Simulation summary

At the r²SCAN+SOC level, Cu3TeS3Br (R3m) shows a VB spin splitting of 0.00 meV, a k-linear spin-splitting coefficient of the valence band of 0.11 eV Å and a spin-orbit-induced spin splitting in the conduction band of 0.00 meV. According to r²SCAN+SOC, Ba$_2$OI$_2$ (Ibam, No. 72) has a VB spin splitting of 0.00 meV, a k-linear spin-splitting coefficient of the valence band of 0.00 eV Å, a spin-orbit-induced spin splitting in the conduction band of 0.00 meV and a CB spin-splitting coefficient α of 0.00 eV Å. According to r²SCAN+SOC, K$_2$Ca$_2$(CO$_3$)$_3$ (R3, No. 146) has a VB spin splitting of 0.00 meV and a spin-orbit-induced spin splitting in the conduction band of 0.00 meV. According to r²SCAN+SOC, ZnS (P63mc) has a VB spin splitting of 0.00 meV and a spin-orbit-induced spin splitting in the conduction band of 0.00 meV. At the r²SCAN+SOC level, C7H3AgN2O6 (P21/c) shows a VB spin splitting of 0.00 meV, a k-linear spin-splitting coefficient of the valence band of 0.00 eV Å, a spin-orbit-induced spin splitting in the conduction band of 0.00 meV and a CB spin-splitting coefficient α of 0.00 eV Å. At the r²SCAN+SOC level, MgAl$_2$Se$_4$ (I$\bar{4}$2m, No. 121) shows a VB spin splitting of 0.00 meV, a spin-orbit-induced spin splitting in the conduction band of 0.00 meV and a CB spin-splitting coefficient α of 0.06 eV Å. According to r²SCAN+SOC, AgI$_4$ (P1, No. 1) has a VB spin splitting of 55 meV, a spin-orbit-induced spin splitting in the conduction band of 6 meV and a CB spin-splitting coefficient α of 0.11 eV Å. According to r²SCAN+SOC, CsH2ICl8 (P-1) has a VB spin splitting of 0.00 meV, a k-linear spin-splitting coefficient of the valence band of 0.00 eV Å, a spin-orbit-induced spin splitting in the conduction band of 0.00 meV and a CB spin-splitting coefficient α of 0.00 eV Å. According to r²SCAN+SOC, Rb2PaOCl5 (I4mm) has a VB spin splitting of 85 meV and a spin-orbit-induced spin splitting in the conduction band of 9 meV. According to r²SCAN+SOC, In$_2$TeS$_2$ (I4$_1$md, No. 109) has a VB spin splitting of 0.00 meV, a spin-orbit-induced spin splitting in the conduction band of 17 meV and a CB spin-splitting coefficient α of 0.50 eV Å. According to r²SCAN+SOC, NaMoO2(AsO4) (Pca21) has a VB spin splitting of 0.00 meV and a spin-orbit-induced spin splitting in the conduction band of 0.00 meV. According to r²SCAN+SOC, K2Ga2O(BO3)2 (P321) has a VB spin splitting of 8 meV, a k-linear spin-splitting coefficient of the valence band of 0.10 eV Å and a spin-orbit-induced spin splitting in the conduction band of 0.00 meV. According to r²SCAN+SOC, CdC$_{10}$N$_2$H$_8$I$_2$ (Cmmm, No. 65) has a VB spin splitting of 0.00 meV, a k-linear spin-splitting coefficient of the valence band of 0.00 eV Å, a spin-orbit-induced spin splitting in the conduction band of 0.00 meV and a CB spin-splitting coefficient α of 0.00 eV Å. According to r²SCAN+SOC, ordered Ca$_3$Sb$_{0.5}$As$_{1.5}$ (Cmc2$_1$, No. 36) has a VB spin splitting of 0.00 meV and a spin-orbit-induced spin splitting in the conduction band of 0.00 meV. At the r²SCAN+SOC level, RbSrI2Cl (P4/mmm) shows a VB spin splitting of 0.00 meV, a k-linear spin-splitting coefficient of the valence band of 0.00 eV Å, a spin-orbit-induced spin splitting in the conduction band of 0.00 meV and a CB spin-splitting coefficient α of 0.00 eV Å. At the r²SCAN+SOC level, CsBaPS4 (Pnma) shows a VB spin splitting of 0.00 meV, a k-linear spin-splitting coefficient of the valence band of 0.00 eV Å, a spin-orbit-induced spin splitting in the conduction band of 0.00 meV and a CB spin-splitting coefficient α of 0.00 eV Å. According to r²SCAN+SOC, Cs4AgAuSb2 (C2/m) has a VB spin splitting of 0.00 meV, a k-linear spin-splitting coefficient of the valence band of 0.00 eV Å, a spin-orbit-induced spin splitting in the conduction band of 0.00 meV and a CB spin-splitting coefficient α of 0.00 eV Å. According to r²SCAN+SOC, SrHCl3 (P21/c) has a VB spin splitting of 0.00 meV, a k-linear spin-splitting coefficient of the valence band of 0.00 eV Å, a spin-orbit-induced spin splitting in the conduction band of 0.00 meV and a CB spin-splitting coefficient α of 0.00 eV Å. At the r²SCAN+SOC level, CsCuPo (C2/m, No. 12) shows a VB spin splitting of 0.00 meV, a k-linear spin-splitting coefficient of the valence band of 0.00 eV Å, a spin-orbit-induced spin splitting in the conduction band of 0.00 meV and a CB spin-splitting coefficient α of 0.00 eV Å. According to r²SCAN+SOC, ordered Sr$_{0.875}$Ca$_{0.125}$TiO$_3$ (Pm$\bar{3}$m, No. 221) has a VB spin splitting of 0.00 meV, a k-linear spin-splitting coefficient of the valence band of 0.00 eV Å, a spin-orbit-induced spin splitting in the conduction band of 0.00 meV and a CB spin-splitting coefficient α of 0.00 eV Å. At the r²SCAN+SOC level, Zn2TiO4 (C2) shows a VB spin splitting of 0.00 meV and a spin-orbit-induced spin splitting in the conduction band of 0.00 meV. According to r²SCAN+SOC, Tl$_2$YGaBr$_6$ (R3, No. 146) has a VB spin splitting of 0.00 meV, a spin-orbit-induced spin splitting in the conduction band of 96 meV and a CB spin-splitting coefficient α of 0.41 eV Å. According to r²SCAN+SOC, YVO$_2$(SeO$_3$)$_2$ (Aem2, No. 39) has a VB spin splitting of 0.00 meV and a spin-orbit-induced spin splitting in the conduction band of 0.00 meV. According to r²SCAN+SOC, SrPbMo$_2$O$_8$ (I$\bar{4}$m2, No. 119) has a VB spin splitting of 0.00 meV and a spin-orbit-induced spin splitting in the conduction band of 60 meV.